At the ωB97X-D3(BJ) level, gaseous Se(tBu)2 (name: bis(tert-butyl)selenium) shows a selenium–carbon distance (centre to ligand) of 1.975 Å and a ∠C–Se–C of 109 degrees. At the ωB97X-D3(BJ) level, gaseous SeMe(NiPr2) (name: (diisopropylamido)(methyl)selenium) shows a selenium–carbon distance (centre to ligand) of 1.935 Å, an interatomic distance d(Se-N) of 1.831 Å and a C-Se-N bond angle of 99 degrees.